DFT results

| formula | space group | functional | V/N [Å³/atom] |
|---|---|---|---|
| LaLuAl$_2$O$_6$ | Imm2 | DFT (PBEsol) | 10 |